Simulation summary

1. Mg₂Pd₈Sb (Immm): DFT (r2SCAN) Mg-site V_zz -0.40 ×10²¹ V/m², EFG asymmetry (Mg) 0.09, size of the Mg NMR quadrupolar coupling C_Q 1.94 MHz, highest zero-field quadrupole resonance frequency of the Mg nuclei 0.579 MHz, Sb-site V_zz 12.1 ×10²¹ V/m², EFG asymmetry (Sb) 0.50
2. La2Pd3CuSb4 (P-4m2): DFT (r2SCAN) D(E_F) with spin-orbit interaction 0.34 per eV per atom